Simulation summary

Y5Ge3 (P63/mcm), Co substituting for Ge, 16.7% Co
functional: HSE06
DOS near E<sub>F</sub> (about ±0.4 eV): 0.456 states/eV per atom

WNi2, (110) film, about 11 Å thick ({111} on the underlying cubic axes), with Co for the outermost Ni
functional: PBEsol+DMFT
long-time d-shell moment in the paramagnet (maximum over sites): 0.333 Bohr magnetons
largest instantaneous d-shell magnetic moment: 1.501 Bohr magnetons
quasiparticle mass renormalization: 1.375